Calculated properties

Task: estimate the transition-state theory on HSE06-D3(BJ)//r2SCAN+rVV10 result for the reaction O-H* + SiMe2(nOct)(NMe2) → O-SiMe2(nOct)* + HNMe2 (SiMe2(nOct)(NMe2) = (dimethylamino)dimethyl(octyl)silane) on amorphous HfO2 with 6.7 OH per nm² (2.39 nm² cell, gas at 10 Pa) (remark: r2SCAN+rVV10 missed its lab check on sticking probabilities; a lower path may exist; includes a rearrangement of the surface; one patch of a glass that a learned potential made).
Answer: log10 of the net turnover frequency in s⁻¹ at 150 °C, neglecting competing reactions -11.7, log10 of the net turnover frequency in s⁻¹ at 250 °C, neglecting competing reactions -7.5, log10 of the net turnover frequency in s⁻¹ at 350 °C, neglecting competing reactions -4.8 and log10 of the net turnover frequency in s⁻¹ at 450 °C, neglecting competing reactions -4.4

Q: What does transition-state theory on r2SCAN+rVV10 give for the reaction Hf(NMe2)4 → C8H23HfN4* + H* (by C-H scission; Hf(NMe2)4 = tetrakis(dimethylamido)hafnium) at a full inhibitor layer of phenylphosphonic acid (bound by PhPO3H2 → PC6H6O3* + ½ H2; 2.0 per nm²) on bare W(110) surface (1.48 nm² cell, gas at 10 Pa) (remark: not checked against measurements; an unconfirmed saddle; assumes that the H is carried off; other bonds change too; the true top may be higher; with estimated vibrations)?
A: The log10 of the net turnover frequency in s⁻¹ at 150 °C, neglecting competing reactions is 4.1, the log10 of the net turnover frequency in s⁻¹ at 250 °C, neglecting competing reactions is 4.0 and the log10 of the net turnover frequency in s⁻¹ at 350 °C, neglecting competing reactions is 3.0.

Task: estimate the transition-state theory on ωB97M-V//r2SCAN+rVV10 result for the reaction O-H* + Ru(EtCp)2 → O-Ru(EtCp)* + EtCpH (Ru(EtCp)2 = bis(ethylcyclopentadienyl)ruthenium) at a full inhibitor layer of phenol (bound by phenol + OH* → C6H5O* + H2O; 4.1 per nm²), less one molecule per cell, on non-crystalline SiO2 with 4.1 surface OH groups per square nanometer (1.45 nm² cell, gas at 10 Pa) (remark: not checked against measurements; from a constrained structure, not a true saddle; one patch of a glass that a learned potential made; the final products' energy is unknown; the slab has a lower form; with estimated vibrations).
Answer: log10 of the net turnover frequency in s⁻¹ at 150 °C, neglecting competing reactions -66.8, log10 of the net turnover frequency in s⁻¹ at 250 °C, neglecting competing reactions -54.7 and log10 of the net turnover frequency in s⁻¹ at 350 °C, neglecting competing reactions -46.4

Task: estimate the transition-state theory on r2SCAN+rVV10 result for the reaction Ru(tmm)(CO)3 → Ru(tmm)(CO)2* + CO (Ru(tmm)(CO)3 = tricarbonyl(trimethylenemethane)ruthenium) at a full inhibitor layer of (dimethylamino)trimethylsilane (bound by SiMe3(NMe2) + H* → SiC3H9* + C2H7N; 2.8 per nm²), less one molecule per cell, on hydroxylated w-ZnO(0001) with 5.6 bridging OH nm⁻² (1.44 nm² cell, gas at 10 Pa) (remark: not checked against measurements; from a constrained structure, not a true saddle; the polar slab has an unscreened field; with estimated vibrations).
Answer: log10 of the net turnover frequency in s⁻¹ at 150 °C, neglecting competing reactions -12.1, log10 of the net turnover frequency in s⁻¹ at 250 °C, neglecting competing reactions -10.0 and log10 of the net turnover frequency in s⁻¹ at 350 °C, neglecting competing reactions -8.6